At the DFT-PBEsol level, the GaPN2O(010) surface (Cm) (17.6 Å film) shows a ⟨d_NN⟩ of 1.645 angstrom, a distance between the top and bottom atomic planes of the slab of 17.91 angstrom and a min. internuclear distance of 1.530 angstrom.

At the DFT-r2SCAN level, a (100)-oriented surface of cobalt nickel silicide (Co2NiSi6) (I4/mmm) (5.6 Å film) shows a ⟨d_NN⟩ of 2.282 angstrom, a distance between the top and bottom atomic planes of the slab of 3.757 angstrom and a min. internuclear distance of 2.267 angstrom.

At the PBE+D3(BJ) level, a nanosheet of ordered Sb2Se1.5Te1.5 (Pmn2_1) (2 layers) shows a ⟨d_NN⟩ of 2.781 angstrom, a vertical height h between the lowest and highest atoms of 24.01 angstrom and an average layer-to-layer distance of 12.21 angstrom.

At the DFT-PBE level, the TiNb2CN2(10-10) surface (P-3m1) (5.4 Å film) shows a ⟨d_NN⟩ of 1.992 angstrom, a distance between the top and bottom atomic planes of the slab of 4.092 angstrom and a min. internuclear distance of 1.909 angstrom.

According to DFT-PBEsol, a (100)-oriented surface of iron nickel thallium sulfide (FeNiTlS2) (I-4m2) (3.7 Å film) (remark: not the ground state) has a ⟨d_NN⟩ of 2.315 angstrom, a distance between the top and bottom atomic planes of the slab of 2.894 angstrom and a min. internuclear distance of 2.128 angstrom.

At the DFT-r2SCAN level, the orthorhombic magnesium silicon nitride(010) surface (Pna2_1) (16.2 Å film) shows a ⟨d_NN⟩ of 1.800 angstrom, a distance between the top and bottom atomic planes of the slab of 14.88 angstrom and a min. internuclear distance of 1.634 angstrom.

At the DFT-PBE level, the α-tungsten disilicide(001) surface (3.9 Å film) shows a ⟨d_NN⟩ of 2.534 angstrom, a distance between the top and bottom atomic planes of the slab of 2.500 angstrom and a min. internuclear distance of 2.500 angstrom.

At the DFT-PBE level, a (100)-oriented surface of white tin (tin) (5.9 Å film) shows a ⟨d_NN⟩ of 2.965 angstrom, a distance between the top and bottom atomic planes of the slab of 2.694 angstrom and a min. internuclear distance of 2.965 angstrom.

According to DFT-PBEsol, a (11-20)-oriented surface of lanthanum yttrium lutetium oxide (LaY2LuO6) (P3m1) (3.7 Å film) has a ⟨d_NN⟩ of 2.124 angstrom, a distance between the top and bottom atomic planes of the slab of 2.179 angstrom and a min. internuclear distance of 2.049 angstrom.

According to DFT-PBE, a film with its surfaces parallel to the (010) planes of platinum silicide (about 7 Å thick, with Co for the outermost Pt) has a ⟨d_NN⟩ of 2.249 angstrom, a vertical height h between the lowest and highest atoms of 4.743 angstrom and a d_NN between a substituted site and the rest of the film of 2.180 angstrom.

At the DFT-PBEsol level, the ordered InSe0.5S0.5(100) surface (Pmn2_1) (8.1 Å film) shows a ⟨d_NN⟩ of 2.596 angstrom, a distance between the top and bottom atomic planes of the slab of 8.502 angstrom and a min. internuclear distance of 2.517 angstrom.

According to DFT-PBE, the (100) surface of HfTi2 (C2/m) (5.3 Å film) has a ⟨d_NN⟩ of 2.780 angstrom, a distance between the top and bottom atomic planes of the slab of 4.498 angstrom and a min. internuclear distance of 2.759 angstrom.

According to DFT-PBEsol, the 2H-zinc selenide(11-20) surface (8.0 Å film) has a ⟨d_NN⟩ of 2.386 angstrom, a distance between the top and bottom atomic planes of the slab of 6.295 angstrom and a min. internuclear distance of 2.365 angstrom.

According to DFT-r2SCAN, the yttrium niobate(001) surface (P2/c) (10.5 Å film) has a ⟨d_NN⟩ of 1.944 angstrom, a distance between the top and bottom atomic planes of the slab of 9.949 angstrom and a min. internuclear distance of 1.831 angstrom.

At the DFT-PBE level, a film with its surfaces parallel to the (001) planes of nickel monosilicide (about 8 Å thick, with Ge for the outermost Si) shows a ⟨d_NN⟩ of 2.297 angstrom, a vertical height h between the lowest and highest atoms of 7.643 angstrom and a d_NN between a substituted site and the rest of the film of 2.389 angstrom.

At the DFT-PBEsol level, a (0001) film of Sb (about 15 Å thick, with As for the outermost Sb) shows a ⟨d_NN⟩ of 2.857 angstrom, a vertical height h between the lowest and highest atoms of 12.18 angstrom and a d_NN between a substituted site and the rest of the film of 2.799 angstrom.